Simulation summary

- Pb2Cd2SeTe3 (space group Pmm2): hybrid DFT (HSE06) calculated electronic band gap 0.26 eV
- rhombohedral Ti3MnS6 (space group R-3): DFT-PBEsol calculated electronic band gap 0.00 eV
- tetragonal Zr4V5 (space group I4/mmm), ISPIN = 1: HSEsol calculated electronic band gap 0.00 eV
- rhombohedral ZrTiV3Fe (space group R3m): hybrid DFT (HSE06) calculated electronic band gap 0.00 eV
- trigonal CaBeSbH (space group P3m1): HSEsol calculated electronic band gap 1.82 eV
- Nb4W5 (space group I4/mmm), +3.6% uniaxial strain along [110]: HSE03 calculated electronic band gap 0.00 eV
- monoclinic InNbO4 (space group Cc): HISS calculated electronic band gap 5.11 eV
- tetragonal ordered In0.5Al0.5Se (space group I-42d), at 1 gigapascals: PBEsol0 calculated electronic band gap 2.36 eV